First-principles data

Formula & Space group & Functional & Remark & Mixing energy relative to InGaAl₂Se₆ and InGaAl₂S₆ in the Pm structure [meV per atom] \\
\hline
Al₂GaInSe₂S₄ & Pm, no. 6 & DFT-HSE06 & doubtful: it includes the strain energy of another functional's geometry & 9.310 \\